Computed values

DFT-PBEsol run on cubic perovskite Br₃CsPb finished: computed Eg (direct) = 1.380 eV
DFT-PBEsol run on In4PAs3 (P-43m) (remark: without LO-TO splitting) finished: highest optical phonon frequency at Γ = 294 cm⁻¹
HSE06@PBE run on As₅O₁₂P₃ (#1) finished: computed Eg (direct) = 4.451 eV
rVV10 run on ordered Sn₀.₅Ge₀.₅Se (#26), -4.5% axial strain in the [100] direction finished: E(ε) − E(0) = 8.021 meV atom⁻¹, stress along the uniaxial loading direction (positive for tension) = -2.142 GPa
PET-MAD-S 1.6 (machine-learned potential) run on C₃Ge₂Si₄Sn (#160) (remark: without LO-TO splitting) finished: highest optical phonon frequency at Γ = 847 cm⁻¹
SevenNet-l3i5 (machine-learned potential) run on aluminum niobium oxide (AlNbO₄) (#119) finished: wavenumber of the lowest-lying optical phonon at the Brillouin zone centre (negative if imaginary) = 134.8 cm⁻¹
PET-OMat-S (machine-learned potential) run on In2Ga2AlP5 (Cm), +2% biaxial strain in the (010) plane finished: E(ε) − E(0) = 8.394 meV atom⁻¹, avg. in-plane stress (+ = tension) = 2.853 GPa
DFT (r2SCAN) run on ordered Sn₀.₁Si₀.₄Ge₀.₅ (#8) finished: mh* (harmonic average over directions) = 0.140 mₑ
DFT (LDA) run on MoWTe4 (C2/m), +2.4% uniaxial strain along [010] finished: mh* (harmonic average over directions) = 1.232 mₑ
HSE06@PBE run on F₄GeMg (#31) finished: computed band gap = 5.53 eV
HSE06@PBE run on GeO₄Pb (#31) (remark: doubtful: the step to a band edge, which was taken from another method's bands, may not hold here) finished: computed band gap = 0.00 eV
DFT-PBEsol run on Ru₃Pt intermetallic (#25), +0.8% axial strain in the [010] direction finished: maximum distance from Ru to its first-shell neighbors = 2.748 Å, avg. transverse strain εT = -0.214 %